Simulation summary

Task: estimate the HSE06 on r2SCAN geometries result for an O atom (bonded to 1 In and 2 Ga; 2.70 Å from the defect) at interstitial H (charge -1; as H on metal; nearest metals Ga at 1.8 Å, In at 2.0 Å, In at 2.7 Å, In at 3.1 Å and In at 3.4 Å) in amorphous In-Ga oxide (In:Ga = 1:1) (remark: such values missed their lab check; a learned potential made the glass; usually not the lowest form at this charge; includes a lasting rearrangement of the glass).
Answer: NQCC C_Q for ¹⁷O 5.45 MHz

Task: estimate the DFT (r2SCAN) result for an O atom (bonded to 3 In; 3.33 Å from the defect) at an O vacancy holding one H (charge +1; as H on metal; the missing O was bonded to 4 In; nearest metals In at 2.0 Å, In at 2.5 Å, In at 2.6 Å, In at 3.0 Å and In at 3.7 Å) in amorphous In$_2$O$_3$ (a-In$_2$O$_3$) (remark: such values missed their lab check; a learned potential made the glass).
Answer: NQCC C_Q for ¹⁷O 5.92 MHz and EFG tensor asymmetry 0.26

Q: What does DFT (r2SCAN) give for an O atom (bonded to 2 In, 1 Ga and 1 Zn; 3.66 Å from the defect) at interstitial H (charge -1; as H on metal; nearest metals Zn at 1.6 Å, In at 1.9 Å, Zn at 2.6 Å, Ga at 3.0 Å and In at 3.3 Å) in amorphous InGaZnO$_4$ (a-InGaZnO$_4$) (remark: such values missed their lab check; a learned potential made the glass; usually not the lowest form at this charge; the sign means little, as η is near 1)?
A: The NQCC C_Q for ¹⁷O is 2.51 MHz and the EFG tensor asymmetry is 0.95.

Task: estimate the LAK on r2SCAN geometries result for an O atom (bonded to 1 In, 1 Ga and 2 Zn; 3.47 Å from the defect) at an O vacancy (charge 0; the missing O was bonded to 2 In, 1 Ga and 1 Zn; nearest metals Zn at 1.8 Å, In at 1.8 Å, Ga at 2.3 Å, In at 2.6 Å and Zn at 3.3 Å) in a-In–Ga–Zn–O with cation ratio In:Ga:Zn = 1:3:6 (remark: such values missed their lab check; a learned potential made the glass; it may ionize in a larger cell).
Answer: NQCC C_Q for ¹⁷O -2.21 MHz

Q: What does HSE06 on r2SCAN geometries give for an O atom (bonded to 3 In and 1 Ga; 3.50 Å from the defect) at interstitial H (charge -1; as a hydroxyl; nearest metals Zn at 2.4 Å, Ga at 2.5 Å, In at 2.7 Å, In at 2.7 Å and In at 2.7 Å) in amorphous In-Ga-Zn oxide (In:Ga:Zn = 2:1:3) (remark: such values missed their lab check; a learned potential made the glass; metals trap two of the electrons, and in HSE06 such forms are almost never as stable as charge +1; includes a lasting rearrangement of the glass; the sign means little, as η is near 1)?
A: The NQCC C_Q for ¹⁷O is 3.04 MHz.

Task: estimate the LAK on r2SCAN geometries result for an O atom (bonded to 3 In at 2.10 to 2.23 Å) in a-In–Ga–Zn–O with cation ratio In:Ga:Zn = 2:1:1 (defect-free, quenched sample 6) (remark: such values missed their lab check; a learned potential made the glass).
Answer: NQCC C_Q for ¹⁷O 3.06 MHz

Q: What does DFT (r2SCAN) give for an O atom (bonded to 4 Zn; to 2 In and 3 Zn without the defect; 3.82 Å from the defect) at an O vacancy holding one H (charge +1; as H on metal; the missing O was bonded to 4 In; nearest metals In at 1.9 Å, In at 2.2 Å, In at 2.5 Å, Zn at 2.9 Å and In at 2.9 Å) in amorphous InZnO_x (In/Zn = 1/2) (remark: such values missed their lab check; a learned potential made the glass)?
A: The NQCC C_Q for ¹⁷O is 2.20 MHz and the EFG tensor asymmetry is 0.73.

Q: What does HSE06 on r2SCAN geometries give for an O atom (bonded to 1 In and 3 Zn; 3.48 Å from the defect) at interstitial H (charge -1; as H on metal; nearest metals Ga at 1.6 Å, Zn at 2.6 Å, Zn at 2.9 Å, Zn at 3.0 Å and Zn at 3.0 Å) in amorphous In-Ga-Zn oxide (In:Ga:Zn = 1:1:4) (remark: such values missed their lab check; a learned potential made the glass; usually not the lowest form at this charge)?
A: The NQCC C_Q for ¹⁷O is 3.52 MHz.

Task: estimate the DFT (r2SCAN) result for an O atom (bonded to 3 In and 1 Zn; 2.64 Å from the defect) at an O vacancy holding one H (charge -1; as H on metal; the missing O was bonded to 2 In and 1 Zn; nearest metals In at 1.9 Å, Zn at 2.1 Å, In at 2.2 Å, In at 3.2 Å and Zn at 3.6 Å) in amorphous In-Zn oxide (In:Zn = 1:1) (remark: such values missed their lab check; a learned potential made the glass; the structure isn't a minimum in HSE06; it may ionize in a larger cell; metals trap two of the electrons, and in HSE06 such forms are almost never as stable as charge +1).
Answer: NQCC C_Q for ¹⁷O 2.16 MHz and EFG tensor asymmetry 0.31

Q: What does HSE06 on r2SCAN geometries give for an O atom (bonded to 2 In, 1 Ga and 1 Zn; 2.76 Å from the defect) at an O vacancy holding one H (charge +1; as H on metal; the missing O was bonded to 3 In; nearest metals In at 2.1 Å, In at 2.1 Å, In at 2.6 Å, In at 3.3 Å and Zn at 3.5 Å) in a-In–Ga–Zn–O with cation ratio In:Ga:Zn = 2:1:2 (remark: such values missed their lab check; a learned potential made the glass; the sign means little, as η is near 1)?
A: The NQCC C_Q for ¹⁷O is -3.56 MHz.

Q: What does LAK on r2SCAN geometries give for an O atom (bonded to 1 Ga and 3 Zn at 1.87 to 2.38 Å) in a-In–Ga–Zn–O with cation ratio In:Ga:Zn = 1:1:2 (defect-free, quenched sample 5) (remark: such values missed their lab check; a learned potential made the glass)?
A: The NQCC C_Q for ¹⁷O is 3.38 MHz.

Q: What does HSE06 on r2SCAN geometries give for an O atom (bonded to 1 In and 3 Zn; 2.91 Å from the defect) at an O vacancy holding one H (charge -1; as H on metal; the missing O was bonded to 1 In and 3 Zn; nearest metals Zn at 1.6 Å, Zn at 1.8 Å, In at 2.0 Å, Zn at 2.2 Å and Zn at 3.1 Å) in a-In–Ga–Zn–O with cation ratio In:Ga:Zn = 5:1:6 (remark: such values missed their lab check; a learned potential made the glass; it may ionize in a larger cell; metals trap two of the electrons, and in HSE06 such forms are almost never as stable as charge +1)?
A: The NQCC C_Q for ¹⁷O is 2.71 MHz.